Computed values

r2SCAN+rVV10 gives antipolar orthorhombic (Pbca) Hf0.5Zr0.5O2 (clamped to the polar phase's (001) plane at -3% biaxial strain, in its own lowest orientation, one quasi-random Hf16Zr16O64 cell) a volume per cation of 32.88 Å³ and an average in-plane stress (positive = tensile, negative = compressive) of -3.5 GPa.
r2SCAN+rVV10 gives polar orthorhombic HfO2 (space group 29) with a cation-site Ti fraction of 6.25% ((111) film at 0% biaxial strain, one quasi-random Hf30Ti2O64 cell, uniform polarization reversal with oxygen crossing the cation planes, through Pbcm) a cell volume per cation at the saddle point of 32.25 Å³ and a computed electronic band gap (at the transition state) of 3.52 eV.
r2SCAN+rVV10 gives polar Pca2₁ ZrO2 containing Ca on 3.12% of cation sites together with compensating O-site vacancies on 1.56% of O sites ((001) film at -2% biaxial strain, one quasi-random Zr31CaO63 cell, uniform polarization reversal with the polar and spacer layers swapping roles) a cell volume per cation at the saddle point of 33.17 Å³ and a computed electronic band gap (at the transition state) of 4.12 eV.
r2SCAN+rVV10 predicts that polar orthorhombic (space group No. 29) Hf0.5Zr0.5O2 with Sn on 6.25% of cation sites and uncompensated V_O on 3.12% of the O sublattice (stress-free, one quasi-random Hf15Zr15Sn2O62 cell) has a volume per cation of 33.63 Å³ and a mean anion polar displacement (fluorite reference) of 0.275 angstrom.